When the conversion of Rh(acac)3* to co-adsorbed Rh(CH3C(O)CHC(CH2)O)(acac)2* and H* on Rh(211) covered beforehand with 10.1 H per nm² (1.78 nm² cell, acac: acetylacetonate) is calculated with optB88-vdW//rev-vdW-DF2 (remark: the same calculation in rev-vdW-DF2 missed its lab check on clean surfaces' barriers), the activation barrier from the adsorbed reactant is 0.71 eV and the energy of the transition state less that on the clean surface, both relative to the gas is 0.89 eV. We ran optB88-vdW//rev-vdW-DF2 on the dissociation of adsorbed CC(O)CCHO into adsorbed CC(O)CCO and H on Ir(100) (remark: the same calculation in rev-vdW-DF2 missed its lab check) and found that its activation barrier from the adsorbed reactant is 1.15 eV.